{"compound": "trigonal Cu4NaS3O", "space_group": "P3m1, #156", "method": "SCAN", "remark": "doubtful: it includes the strain energy of another functional's geometry", "energy of mixing from NaCu4S4 and NaCu4O4 in the P-3m1 structure [meV/atom]": 31.95}